DFT results

At the ωB97M-V/SMD//B3LYP-D4 level, the first intermediate in the aqueous cleavage of the Si-O bond of SiF3-OGe(OH)3 (a cluster model of SiGe's oxide) by H3PO4 (3 further explicit waters, etchant at 1 mol/L, associative path; at this point: adduct) shows a WBI of the Si–O bond to the leaving group of 0.70, an IAO net charge q(Si) of the central atom of 2.02 e and an IAO charge q(O) of the leaving atom of -0.98 e.
According to ωB97M-V/SMD//B3LYP-D4, the intermediate in the aqueous cleavage of the Si-O bond of Si(OH)3-OTi(OH)3 (a cluster model of a silicate of Ti) by F⁻ (3 further explicit waters, etchant at 1 mol/L, associative path; at this point: adduct) has a WBI of the Si–O bond to the leaving group of 0.57, an IAO net charge q(Si) of the central atom of 1.91 e, an IAO charge q(O) of the leaving atom of -0.83 e and a Wiberg index of the Si–F bond just formed of 0.47.
According to ωB97M-V/SMD//B3LYP-D4, the first intermediate in the aqueous cleavage of the Si-O bond of SiF3-OSi(OH)F2 (a cluster model of SiO2) by HF with H3O⁺ (3 further explicit waters, etchant at 1 mol/L, its parts already together, associative path; at this point: adduct) has a WBI of the Si–O bond to the leaving group of 0.65, an IAO net charge q(Si) of the central atom of 2.07 e and an IAO charge q(O) of the leaving atom of -1.02 e.
According to ωB97M-V/SMD//B3LYP-D4, the first transition state in the aqueous cleavage of the Si-O bond of Si(OH)-O at a corner of the cage Si4O6, whose other corners bear H (a cluster model of SiO2) by HF with H3O⁺ (3 further explicit waters, etchant at 1 mol/L, its parts already together, associative path; at this point: Si-F forms and H transfer) has a WBI of the Si–O bond to the leaving group of 0.66, an IAO net charge q(Si) of the central atom of 1.90 e, an IAO charge q(O) of the leaving atom of -1.01 e and a Wiberg bond index of the forming Si–F bond of 0.20.
At the ωB97M-V/SMD//B3LYP-D4 level, the first transition state in the aqueous cleavage of the Si-O bond of Si(OH)F2-OSiH3 (a cluster model of SiO2) by HF2⁻ (2 further explicit waters, etchant at 1 mol/L, associative path; at this point: Si-F forms) shows a WBI of the Si–O bond to the leaving group of 0.73, an IAO net charge q(Si) of the central atom of 2.02 e, an IAO charge q(O) of the leaving atom of -1.02 e and a Wiberg bond index of the forming Si–F bond of 0.17.
At the ωB97M-V/SMD//B3LYP-D4 level, the fourth transition state in the aqueous cleavage of the Si-O bond of SiF3-OB(OH)2 (a cluster model of borosilicate glass) by F⁻ (3 further explicit waters, etchant at 1 mol/L, associative path; at this point: Si-O breaks) shows a WBI of the Si–O bond to the leaving group of 0.06, an IAO net charge q(Si) of the central atom of 2.03 e and an IAO charge q(O) of the leaving atom of -0.75 e.
At the ωB97M-V/SMD//B3LYP-D4 level, the third transition state in the aqueous cleavage of the Si-O bond of Si(OH)3-OGe(OH)3 (a cluster model of SiGe's oxide) by HF (3 further explicit waters, etchant at 1 mol/L, associative path; at this point: Si-O breaks) shows a WBI of the Si–O bond to the leaving group of 0.23, an IAO net charge q(Si) of the central atom of 1.95 e and an IAO charge q(O) of the leaving atom of -0.83 e.
At the ωB97M-V/SMD//B3LYP-D4 level, the second saddle point on the path by which H3PO4 and H3O⁺ together cleave the Si–O bond of the SiO2 model compound Si(OH)2F-OSi(OH)3 in water (3 further explicit waters, etchant at 1 mol/L, its parts already together, associative path; at this point: H transfer) shows a WBI of the Si–O bond to the leaving group of 0.38, an IAO net charge q(Si) of the central atom of 1.94 e and an IAO charge q(O) of the leaving atom of -0.91 e.
According to ωB97M-V/SMD//B3LYP-D4, the first transition state in the aqueous cleavage of the Si-O bond of Si(OH)3-OB(OH)3⁻ (a cluster model of borosilicate glass) by HF (3 further explicit waters, etchant at 1 mol/L, associative path; at this point: Si-F forms and H transfer) has a WBI of the Si–O bond to the leaving group of 0.62, an IAO net charge q(Si) of the central atom of 1.90 e, an IAO charge q(O) of the leaving atom of -0.86 e and a Wiberg bond index of the forming Si–F bond of 0.35.
At the ωB97M-V/SMD//B3LYP-D4 level, the third intermediate in the aqueous cleavage of the Si-O bond of SiF3-OSi(OSiH3)3 (a cluster model of SiO2) by water (3 further explicit waters, in pure water, associative path; at this point: adduct) shows a WBI of the Si–O bond to the leaving group of 0.39, an IAO net charge q(Si) of the central atom of 2.02 e and an IAO charge q(O) of the leaving atom of -0.88 e.
At the ωB97M-V/SMD//B3LYP-D4 level, the third transition state in the aqueous cleavage of the Si-O bond of Si(OH)3-OSi(OH)3 (a cluster model of SiO2) by HF with H3O⁺ (3 further explicit waters, etchant at 1 mol/L, its parts already together, associative path; at this point: H transfer) shows a WBI of the Si–O bond to the leaving group of 0.40, an IAO net charge q(Si) of the central atom of 1.93 e and an IAO charge q(O) of the leaving atom of -0.92 e.
According to ωB97M-V/SMD//B3LYP-D4, the second transition state in the aqueous cleavage of the Si-O bond of Si(CH3)(OH)2-OSiH3 (a cluster model of a low-k organosilicate) by HF (3 further explicit waters, etchant at 1 mol/L, associative path; at this point: H transfer) has a WBI of the Si–O bond to the leaving group of 0.39, an IAO net charge q(Si) of the central atom of 1.82 e and an IAO charge q(O) of the leaving atom of -0.90 e.
At the ωB97M-V/SMD//B3LYP-D4 level, the second intermediate in the cleavage of the Si–O bond of the SiO2 cluster model SiF3-OSiH3 by H2F3⁻ in aqueous solution (3 further explicit waters, etchant at 1 mol/L, associative path; at this point: adduct) shows a WBI of the Si–O bond to the leaving group of 0.48, an IAO net charge q(Si) of the central atom of 1.98 e and an IAO charge q(O) of the leaving atom of -0.96 e.
At the ωB97M-V/SMD//B3LYP-D4 level, the second intermediate in the aqueous cleavage of the Si-O bond of SiF3-OSi(OH)3 (a cluster model of SiO2) by F⁻ (3 further explicit waters, etchant at 1 mol/L, associative path; at this point: adduct) shows a WBI of the Si–O bond to the leaving group of 0.57, an IAO net charge q(Si) of the central atom of 1.98 e and an IAO charge q(O) of the leaving atom of -1.04 e.
At the ωB97M-V/SMD//B3LYP-D4 level, the first transition state in the aqueous cleavage of the Si-O bond of SiF3-OSi(OH)3 (a cluster model of SiO2) by OH⁻ with N(CH3)4⁺ (3 further explicit waters, etchant at 1 mol/L, its parts already together, associative path; at this point: Si-O forms and H transfer) shows a WBI of the Si–O bond to the leaving group of 0.79, an IAO net charge q(Si) of the central atom of 2.07 e, an IAO charge q(O) of the leaving atom of -1.02 e and a Wiberg bond index of the forming Si–O bond of 0.22.
At the ωB97M-V/SMD//B3LYP-D4 level, the second transition state in the aqueous cleavage of the Si-O bond of Si(OH)3-OB(OH)2 (a cluster model of borosilicate glass) by HF (3 further explicit waters, etchant at 1 mol/L, associative path; at this point: H transfer) shows a WBI of the Si–O bond to the leaving group of 0.42, an IAO net charge q(Si) of the central atom of 1.93 e and an IAO charge q(O) of the leaving atom of -0.78 e.
At the ωB97M-V/SMD//B3LYP-D4 level, the fourth transition state in the aqueous cleavage of the Si-O bond of Si(NHSiH3)2(OH)-OSiH3 (a cluster model of silicon oxynitride) by acid hydrolysis with H3O⁺ (3 further explicit waters, etchant at 1 mol/L, associative path; at this point: 2 H transfers) shows a WBI of the Si–O bond to the leaving group of 0.45, an IAO net charge q(Si) of the central atom of 1.78 e and an IAO charge q(O) of the leaving atom of -0.91 e.
According to ωB97M-V/SMD//B3LYP-D4, the first transition state in the aqueous cleavage of the Si-O bond of Si(CH3)2(CH2OC(O)(C(CH3)(=CH2)))-OCH2CH3 by OH⁻ (3 further explicit waters, etchant at 1 mol/L, associative path; at this point: Si-O forms and H transfer) has a WBI of the Si–O bond to the leaving group of 0.60, an IAO net charge q(Si) of the central atom of 1.50 e, an IAO charge q(O) of the leaving atom of -0.73 e and a Wiberg bond index of the forming Si–O bond of 0.20.
At the ωB97M-V/SMD//B3LYP-D4 level, the third transition state in the aqueous cleavage of the Si-O bond of SiF3-OPO(OH)2 (a cluster model of phosphosilicate glass) by water (helped by H3PO4) (3 further explicit waters, etchant at 1 mol/L, associative path; at this point: Si-O breaks) shows a WBI of the Si–O bond to the leaving group of 0.15, an IAO net charge q(Si) of the central atom of 2.08 e and an IAO charge q(O) of the leaving atom of -1.01 e.
At the ωB97M-V/SMD//B3LYP-D4 level, the second intermediate in the aqueous cleavage of the Si-O bond of SiF3-OSiH3 (a cluster model of SiO2) by OH⁻ with N(CH3)4⁺ (3 further explicit waters, etchant at 1 mol/L, its parts already together, associative path; at this point: adduct) shows a WBI of the Si–O bond to the leaving group of 0.57, an IAO net charge q(Si) of the central atom of 1.93 e and an IAO charge q(O) of the leaving atom of -1.04 e.
According to ωB97M-V/SMD//B3LYP-D4, the intermediate in the aqueous cleavage of the Si-O bond of Si(CH3)2(OH)-OSi(OH)3 (a cluster model of a low-k organosilicate) by HF (3 further explicit waters, etchant at 1 mol/L, associative path; at this point: adduct) has a WBI of the Si–O bond to the leaving group of 0.48, an IAO net charge q(Si) of the central atom of 1.73 e, an IAO charge q(O) of the leaving atom of -1.04 e and a Wiberg index of the Si–F bond just formed of 0.43.
At the ωB97M-V/SMD//B3LYP-D4 level, the intermediate in the aqueous cleavage of the Si-O bond of Si(CH=CH2)(OH)2-OSiH3 (a cluster model of a low-k film or a silane's monolayer) by OH⁻ (3 further explicit waters, etchant at 1 mol/L, associative path; at this point: adduct) shows a WBI of the Si–O bond to the leaving group of 0.53, an IAO net charge q(Si) of the central atom of 1.74 e and an IAO charge q(O) of the leaving atom of -1.05 e.
According to ωB97M-V/SMD//B3LYP-D4, the first reaction intermediate formed when HF breaks the Si-O bond of Si(OSiH3)3-OH (a model cluster for SiO2) in water (3 further explicit waters, etchant at 1 mol/L, associative path; at this point: adduct) has a WBI of the Si–O bond to the leaving group of 0.69, an IAO net charge q(Si) of the central atom of 1.90 e, an IAO charge q(O) of the leaving atom of -0.87 e and a Wiberg index of the Si–F bond just formed of 0.46.
At the ωB97M-V/SMD//B3LYP-D4 level, the first intermediate in the aqueous cleavage of the Si-O bond of Si(OH)2F-OH by HF (3 further explicit waters, etchant at 1 mol/L, associative path; at this point: adduct) shows a WBI of the Si–O bond to the leaving group of 0.67, an IAO net charge q(Si) of the central atom of 1.96 e and an IAO charge q(O) of the leaving atom of -0.89 e.
At the ωB97M-V/SMD//B3LYP-D4 level, the transition state of the first step in aqueous-phase Si-O cleavage of the SiO2 model compound Si(OH)F2-OSiH3 by H3PO4 plus H3O⁺ (3 further explicit waters, etchant at 1 mol/L, its parts already together, associative path; at this point: Si-O forms) shows a WBI of the Si–O bond to the leaving group of 0.75, an IAO net charge q(Si) of the central atom of 2.01 e, an IAO charge q(O) of the leaving atom of -1.01 e and a Wiberg bond index of the forming Si–O bond of 0.23.
At the ωB97M-V/SMD//B3LYP-D4 level, the first transition state in the aqueous cleavage of the Si-O bond of Si(CH3)(OCH3)(CH2OC(O)(C(CH3)(=CH2)))-OCH3 by OH⁻ (3 further explicit waters, etchant at 1 mol/L, associative path; at this point: Si-O forms) shows a WBI of the Si–O bond to the leaving group of 0.67, an IAO net charge q(Si) of the central atom of 1.63 e, an IAO charge q(O) of the leaving atom of -0.77 e and a Wiberg bond index of the forming Si–O bond of 0.15.
At the ωB97M-V/SMD//B3LYP-D4 level, the 2nd TS for Si-O cleavage with OH⁻(aq) as the etching species and the Si(OH)3-OSiH3 cluster standing in for SiO2 (1 further explicit water, etchant at 1 mol/L, associative path; at this point: Si-O breaks) shows a WBI of the Si–O bond to the leaving group of 0.25, an IAO net charge q(Si) of the central atom of 1.89 e and an IAO charge q(O) of the leaving atom of -1.06 e.
According to ωB97M-V/SMD//B3LYP-D4, the second transition state in the aqueous cleavage of the Si-O bond of Si(NH2)(OH)2-OSiH3 (a cluster model of silicon oxynitride) by H3PO4 (3 further explicit waters, etchant at 1 mol/L, associative path; at this point: H transfer) has a WBI of the Si–O bond to the leaving group of 0.41, an IAO net charge q(Si) of the central atom of 1.87 e and an IAO charge q(O) of the leaving atom of -0.88 e.
At the ωB97M-V/SMD//B3LYP-D4 level, the intermediate in the aqueous cleavage of the Si-O bond of Si(OH)2F-OSiH3 (a cluster model of SiO2) by H2F3⁻ (3 further explicit waters, etchant at 1 mol/L, associative path; at this point: adduct) shows a WBI of the Si–O bond to the leaving group of 0.67, an IAO net charge q(Si) of the central atom of 1.95 e and an IAO charge q(O) of the leaving atom of -1.03 e.
At the ωB97M-V/SMD//B3LYP-D4 level, the fifth transition state in the aqueous cleavage of the Si-O bond of SiF3-OB(OH)3⁻ (a cluster model of borosilicate glass) by HF (3 further explicit waters, etchant at 1 mol/L, associative path; at this point: Si-O breaks) shows a WBI of the Si–O bond to the leaving group of 0.07, an IAO net charge q(Si) of the central atom of 2.03 e and an IAO charge q(O) of the leaving atom of -0.76 e.
According to ωB97M-V/SMD//B3LYP-D4, the third transition state in the aqueous cleavage of the Si-O bond of Si(OSiH3)2(OH)-OSiH3 (a cluster model of SiO2) by HF with H3O⁺ (3 further explicit waters, etchant at 1 mol/L, its parts already together, associative path; at this point: Si-O breaks) has a WBI of the Si–O bond to the leaving group of 0.21, an IAO net charge q(Si) of the central atom of 1.96 e and an IAO charge q(O) of the leaving atom of -0.85 e.
At the ωB97M-V/SMD//B3LYP-D4 level, the first intermediate in the aqueous cleavage of the Si-O bond of Si(OH)3-OC2H5 (a cluster model of deposited SiO2) by HF2⁻ (3 further explicit waters, etchant at 1 mol/L, associative path; at this point: adduct) shows a WBI of the Si–O bond to the leaving group of 0.54, an IAO net charge q(Si) of the central atom of 1.90 e, an IAO charge q(O) of the leaving atom of -0.74 e and a Wiberg index of the Si–F bond just formed of 0.47.